First-principles data

We ran PBE on an ordered RuGe0.5Si0.5(001) slab in P21 (4.8 Å thick film) and found that its mean nearest-neighbour distance is 2.448 Å, its vertical distance between the film's topmost and bottommost nuclei is 3.732 Å and its smallest interatomic separation is 2.389 Å. We ran PBEsol on a Cs2TiCl3Br3(11-20) slab in R3m (3.7 Å thick film) and found that its mean nearest-neighbour distance is 2.630 Å, its vertical distance between the film's topmost and bottommost nuclei is 3.592 Å and its smallest interatomic separation is 2.326 Å. We ran PBE on the (11-20) surface of SrPtAs in P63/mmc (8.6 Å film) and found that its mean nearest-neighbour distance is 2.670 Å, its vertical distance between the film's topmost and bottommost nuclei is 6.851 Å and its smallest interatomic separation is 2.404 Å. We ran PBE on an YRuBi(110) slab in F-43m (4.7 Å thick film) and found that its mean nearest-neighbour distance is 2.604 Å, its vertical distance between the film's topmost and bottommost nuclei is 2.421 Å and its smallest interatomic separation is 2.524 Å. When a SnPb2Mg3Se6(010) slab in C2/m (18.5 Å thick film) is calculated with r²SCAN, the mean nearest-neighbour distance is 2.744 Å, the vertical distance between the film's topmost and bottommost nuclei is 16.63 Å and the smallest interatomic separation is 2.578 Å. We ran PBEsol on a KLaTi2O6(100) slab in I-42m (8.2 Å thick film) and found that its mean nearest-neighbour distance is 1.993 Å, its vertical distance between the film's topmost and bottommost nuclei is 7.507 Å and its smallest interatomic separation is 1.763 Å. When the (11-20) surface of 9R-ZnS in R3m (5.6 Å film) is calculated with LDA, the mean nearest-neighbour distance is 2.239 Å, the vertical distance between the film's topmost and bottommost nuclei is 4.019 Å and the smallest interatomic separation is 2.212 Å. When a hexagonal close-packed osmium(10-11) slab (12.5 Å thick film) is calculated with PBE, the mean nearest-neighbour distance is 2.637 Å, the vertical distance between the film's topmost and bottommost nuclei is 10.59 Å and the smallest interatomic separation is 2.566 Å. We ran PBEsol on a ZnNiTe2(10-10) slab in P-3m1 (11.0 Å thick film) and found that its mean nearest-neighbour distance is 2.618 Å, its vertical distance between the film's topmost and bottommost nuclei is 9.791 Å and its smallest interatomic separation is 2.585 Å. We ran PBEsol on an ordered W0.8Mo0.2(0001) slab in R-3m (13.7 Å thick film) and found that its mean nearest-neighbour distance is 2.628 Å, its vertical distance between the film's topmost and bottommost nuclei is 12.21 Å and its smallest interatomic separation is 2.484 Å. We ran PBEsol on the (11-20) surface of MgGeN2 in R3m (8.0 Å film) and found that its mean nearest-neighbour distance is 1.857 Å, its vertical distance between the film's topmost and bottommost nuclei is 6.896 Å and its smallest interatomic separation is 1.727 Å. We ran PBEsol on a BaCa2As2(100) slab in Cmc21 (6.9 Å thick film) and found that its mean nearest-neighbour distance is 2.935 Å, its vertical distance between the film's topmost and bottommost nuclei is 5.539 Å and its smallest interatomic separation is 2.760 Å. When a free-standing 2D crystal of InOBr (indium oxybromide) in Pmmn (1-layer) is calculated with PBE+D3(BJ), the mean nearest-neighbour distance is 2.330 Å, the vertical distance between the top and bottom atoms is 5.957 Å, the a-axis length is 3.652 Å and the b lattice parameter is 4.082 Å. We ran r2SCAN+D3(BJ) on a sheet of BiTeI in P3m1 (1 layer) and found that its mean nearest-neighbour distance is 3.118 Å, its vertical distance between the top and bottom atoms is 3.785 Å and its a-axis length is 4.365 Å. When a TiCoSi(001) slab in Pnma (10.4 Å thick film) is calculated with PBE, the mean nearest-neighbour distance is 2.363 Å, the vertical distance between the film's topmost and bottommost nuclei is 8.990 Å and the smallest interatomic separation is 2.241 Å. When a TaSiC2(11-20) slab in P63mc (8.0 Å thick film) is calculated with PBEsol, the mean nearest-neighbour distance is 1.904 Å, the vertical distance between the film's topmost and bottommost nuclei is 6.599 Å and the smallest interatomic separation is 1.810 Å. When a (100) slab of BaSi (barium monosilicide) in Cmcm (7.6 Å thick film) is calculated with PBE, the mean nearest-neighbour distance is 2.922 Å, the vertical distance between the film's topmost and bottommost nuclei is 4.889 Å and the smallest interatomic separation is 2.441 Å. When an orthorhombic SrCuO2(001) slab (4.0 Å thick film) is calculated with PBE, the mean nearest-neighbour distance is 1.995 Å, the vertical distance between the film's topmost and bottommost nuclei is 2.377 Å and the smallest interatomic separation is 1.830 Å. When the (010) surface of B2NAs in Cm (4.2 Å film) is calculated with PBE, the mean nearest-neighbour distance is 1.586 Å, the vertical distance between the film's topmost and bottommost nuclei is 2.764 Å and the smallest interatomic separation is 1.397 Å. We ran PBE on a PdAuSn8(100) slab in C222 (13.2 Å thick film) and found that its mean nearest-neighbour distance is 2.775 Å, its vertical distance between the film's topmost and bottommost nuclei is 12.19 Å and its smallest interatomic separation is 2.692 Å. We ran PBE on a TaV(100) slab in Cmmm (6.4 Å thick film) and found that its mean nearest-neighbour distance is 2.619 Å, its vertical distance between the film's topmost and bottommost nuclei is 4.698 Å and its smallest interatomic separation is 2.567 Å. When an Y2AlSnGe2(100) slab in C2/m (20.8 Å thick film) is calculated with PBE, the mean nearest-neighbour distance is 2.862 Å, the vertical distance between the film's topmost and bottommost nuclei is 18.86 Å and the smallest interatomic separation is 2.760 Å. When the (010) surface of La3SiI5 in P-1 (8.7 Å film) is calculated with r²SCAN, the mean nearest-neighbour distance is 3.003 Å, the vertical distance between the film's topmost and bottommost nuclei is 8.516 Å and the smallest interatomic separation is 2.182 Å. We ran PBE+D3(BJ) on a free-standing 2D crystal of Janus PtSSe in P3m1 (3L) and found that its mean nearest-neighbour distance is 2.447 Å, its vertical distance between the top and bottom atoms is 12.15 Å and its average interlayer spacing is 4.807 Å. We ran PBEsol on an In2NSb(11-20) slab in R3m (3.9 Å thick film) and found that its mean nearest-neighbour distance is 2.259 Å, its vertical distance between the film's topmost and bottommost nuclei is 3.300 Å and its smallest interatomic separation is 2.077 Å. We ran PBEsol on the (010) surface of MgCd2Te3 in Imm2 (6.9 Å film) and found that its mean nearest-neighbour distance is 2.765 Å, its vertical distance between the film's topmost and bottommost nuclei is 4.919 Å and its smallest interatomic separation is 2.753 Å. We ran PBEsol on a (110)-cut slab of InTe (indium monotelluride) (~13 Å thick, outermost In replaced by Hg) and found that its mean nearest-neighbour distance is 2.982 Å, its vertical distance between the top and bottom atoms is 10.95 Å and its nearest-neighbor distance between a substituted site and the rest of the film is 3.079 Å. When a free-standing 2D crystal of ordered Hf0.5Zr0.5S2 in C2/m (2L) is calculated with r2SCAN+D3(BJ), the mean nearest-neighbour distance is 2.543 Å, the vertical distance between the top and bottom atoms is 8.779 Å and the average interlayer spacing is 5.882 Å. When the (100) surface of ScInN2 in C2/m (4.8 Å film) is calculated with PBEsol, the mean nearest-neighbour distance is 2.112 Å, the vertical distance between the film's topmost and bottommost nuclei is 3.206 Å and the smallest interatomic separation is 2.047 Å. We ran r²SCAN on a (001) slab of LiScO2 (lithium scandate) in P41212 (8.2 Å thick film) and found that its mean nearest-neighbour distance is 1.924 Å, its vertical distance between the film's topmost and bottommost nuclei is 6.645 Å and its smallest interatomic separation is 1.852 Å. When a sheet of InGaSe2 in R3m (2 layers) is calculated with PBE+D3(BJ), the mean nearest-neighbour distance is 2.574 Å, the vertical distance between the top and bottom atoms is 13.25 Å and the average interlayer spacing is 8.132 Å. We ran PBEsol on a PdNiSi2(100) slab in Pmn21 (6.8 Å thick film) and found that its mean nearest-neighbour distance is 2.284 Å, its vertical distance between the film's topmost and bottommost nuclei is 4.990 Å and its smallest interatomic separation is 2.212 Å.